First-principles data

Al$_{2}$NbO$_{12}$Sr$_{4}$Ta (I4/mmm, No. 139) | DFT (PBEsol) (remark: doubtful) | reciprocal of the direction-averaged inverse hole effective mass 1.361 mₑ